DFT results

a-SiO2, one NO molecule, single-cell bottleneck in a ring containing 7 silicon and 7 oxygen atoms, center-to-nearest-atom distance 2.07 Å in the pristine glass, closest approach 2.58 Å between N and O, evaluated at the transition state by r2SCAN+rVV10 (remark: a learned potential made the glass; the search can miss sites where the gas takes an electron or reacts) => net molecular charge (Bader) -0.02 e, guest-to-free-molecule spin moment ratio 0.97, intramolecular bond distance 1.167 angstrom, max. glass-atom displacement 0.56 angstrom, E_strain (glass) 0.32 eV